Calculated properties

LaCr2Si2 [I4/mmm, no. 139], -0.8% uniaxial deformation along [110] by DFT (r2SCAN) -> volume per atom 18.6 Å³ per atom
WV2C [Cmcm, no. 63], +3% uniaxial deformation along [100] by DFT (r2SCAN) -> volume per atom 11.4 Å³ per atom
Pt6Ni5Si [Cmmm, no. 65] by PET-OMat-S (machine-learned potential) -> volume per atom 13.3 Å³ per atom
CaAg6Ge2 [P4/mmm], -2% biaxial strain in the (001) plane by DFT (r2SCAN) -> volume per atom 18.9 Å³ per atom